r2SCAN+rVV10 predicts that a neutral F monovacancy (VF) (site 3 of 3) in monoclinic BaCuCoF6 (space group C2) (27-atom simulation cell) has a net spin moment of the cell of 11 μB and a largest spin moment on one atom of 2.707 μB.

DFT-HSE06 gives a neutral Rh-on-Pd antisite defect (RhPd) in tetragonal RhPdZnGa (space group P4mm) (32-atom host supercell, chemical potentials taken from the elemental phases) (remark: doubtful: it includes the strain energy of another functional's geometry) a defect formation energy of -0.2 eV.